Computed values

compound & space group & measured & functional & theoretical direct gap E$_{g}$^dir [eV] \\
\hline
tetragonal β-bismuth trioxide & - & band gap 2.58 eV (β, tetragonal) & HSE06 hybrid DFT & 2.68 \\
Ba$_{3}$Sr$_{4}$O$_{7}$ & Immm, orthorhombic & - & HSE06 hybrid DFT & 3.86 \\